First-principles data

## ordered In0.5Ga0.5Se0.5Te0.5 [P-6m2]
PET-OMat-S+D3(BJ) (machine-learned potential) results
cell volume per atom: 29 Å³/atom